fcc Cu symmetric tilt Σ5 (210)/[001] GB with N solute, Γ = 1/0.86 atoms/nm² by r²SCAN (remark: this method missed its lab check) → lowest segregation energy, referenced to an interstitial site in bulk Cu (negative values favour segregation) -0.78 eV